Simulation summary

r2SCAN+rVV10 run on polar Pca2₁ phase of HfO2 with 3.12 cat.% Mg and compensating vacancies on 1.56% of O sites, (111) film, εxx = εyy = +1%, single SQS cell (Hf31MgO63) finished: mean qB(Mg) = 1.77 e, mean qB(Hf) = 2.73 e, mean qB(O) = -1.37 e
r2SCAN+rVV10 run on Hf0.5Zr0.5O2 with the monoclinic P21/c structure, Mg acceptors on 3.12% of the cation sublattice, O-site vacancies (1.56%) providing charge compensation, coherent with the (001) plane of the polar phase at -2% biaxial strain, in its own most stable orientation, one SQS supercell (Zr16Hf15MgO63) finished: mean qB(Mg) = 1.76 e, mean qB(Hf) = 2.71 e, mean qB(Zr) = 2.67 e, mean qB(O) = -1.35 e
r2SCAN+rVV10 run on layered hexagonal polymorph of ZnO (kept unbuckled) with magnesium on 25% of all metal sites (those of one basal plane filled before the adjacent plane is started), Zn36Mg12O48 supercell, cell shape and volume relaxed to zero stress finished: mean qB(Mg) = 1.74 e, mean qB(Zn) = 1.31 e, mean qB(O) = -1.42 e
r2SCAN+rVV10 run on polar Pca2₁ phase of Hf0.5Zr0.5O2 with 6.25 cat.% Mg and compensating vacancies on 3.12% of O sites, (001) film, εxx = εyy = -2%, single SQS cell (Hf15Zr15Mg2O62) finished: mean qB(Mg) = 1.76 e, mean qB(Hf) = 2.72 e, mean qB(Zr) = 2.68 e, mean qB(O) = -1.36 e
r2SCAN+rVV10 run on layered hexagonal (held flat) ZnO with Mg on 66.7% of the cation sites, stress-free, one quasi-random Mg32Zn16O48 cell finished: mean qB(Mg) = 1.74 e, mean qB(Zn) = 1.29 e, mean qB(O) = -1.59 e
r2SCAN+rVV10 run on Mg-substituted Pbca ZrO2 (antipolar orthorhombic), Mg/(all cations) = 3.12%, compensating O vacancy site fraction = 1.56%, coherent with the (001) plane of the polar phase at -2% biaxial strain, in its own most stable orientation, one SQS supercell (Zr31MgO63) finished: mean qB(Mg) = 1.77 e, mean qB(Zr) = 2.69 e, mean qB(O) = -1.35 e
r2SCAN+rVV10 run on tetragonal P42/nmc ZrO2 with Mg substituting 6.25% of the cation sites and charge-compensating vacancies on 3.12% of the O sites, coherent with the (111) plane of the polar phase at 0% biaxial strain, in its own most stable orientation, one SQS supercell (Zr30Mg2O62) finished: mean qB(Mg) = 1.77 e, mean qB(Zr) = 2.69 e, mean qB(O) = -1.36 e